First-principles data

r2SCAN gives palladinite (palladium monoxide) a theoretical density of 8.13 g/cm3, an energy above the convex hull of competing phases of -128 meV/atom, a cohesive energy E_c of 4.06 eV per atom and a DOS at the Fermi level of 0.19 per eV per atom. When it is measured, the density is 8.31 g/cm³ and the cohesive energy is 741 kJ/mol (heats of formation).
r2SCAN gives Ca2Fe7O11 (C2/m) a site magnetic moment (max.) of 3.63 Bohr magnetons, a μ_0M_s of 0.00 T and a magnetic energy difference ΔE = E_other − E_FM (lowest-energy other order) of -115 meV per magnetic atom.
r2SCAN+U gives CsNiInF6 (Imma) a volume of 17 A^3/atom.
r2SCAN predicts that beta-Ti3Au (Pm-3n) has a theoretical density of 8.59 g/cm3, an energy above the convex hull of competing phases of -112 meV/atom, a cohesive energy E_c of 4.76 eV per atom and a DOS at the Fermi level of 0.85 per eV per atom.
r2SCAN predicts that Bi12GeO20 (I23) has a bulk modulus B_0 of 62 GPa. Experiment gives Bi12GeO20 (I23) a bulk modulus of 63.3 GPa.
r2SCAN+rVV10 predicts that CuAlSnSe4 (I-4) has a formation energy from the elements of -0.6 eV per atom.
G0W0@r2SCAN (with r2SCAN's spin-orbit coupling added) gives ordered Sr0.5Ca0.5O (P4/mmm) a calculated min. direct gap (G0W0, incl. SOC) of 5.91 eV and a calculated minimum direct gap minus fundamental gap from G0W0 with spin-orbit coupling of 0.00 eV.
SCAN gives Ba3As14 (P21/c) a formation energy from the elements of -0.6 eV per atom.
PBEsol+DMFT at 600 K with a fixed double counting, paramagnetic predicts that Sc4Ni3Sn4 (R3) (double counting: fixed, kelvin: 600) has a charge gap of the paramagnetic DMFT solution of 0.0 eV, a DMFT mass enhancement of 1.07, a DMFT Sommerfeld coefficient C_el/T per formula unit of 18.3 mJ/(mol K²), a DMFT long-time local moment along one axis in the paramagnetic state, maximum over sites of 0.00 Bohr magnetons and a max. local √⟨m_z²⟩ (DMFT) of 0.98 Bohr magnetons.
r2SCAN gives the (111) face of L12 VPt3 a work function of 5.2 eV.
r2SCAN+U gives Ni2ZrO4 (Fd-3m) a formation energy from the elements of -2.2 eV per atom.
r2SCAN predicts that the (116) face of Hf2Zn (I4/mmm) has a surface energy of 2.1 J/m².
PBEsol+DMFT at 600 K gives laihunite (Fe3Si2O8) a share of a single magnetic ion species in the poorer gap edge's states by dynamical mean field theory (DMFT) of 26 %.
r2SCAN predicts that Cr2AlC MAX phase (P63/mmc) has a volume of 11 A^3/atom.
r2SCAN+rVV10 predicts that RbInTe2 (I4/mcm) has a bulk modulus B_0 of 21 GPa.
r2SCAN+U predicts that orthorhombic LaFeO3 (Pnma) has a spontaneous weak-ferromagnetic magnetisation μ_0M of 6.5 mT.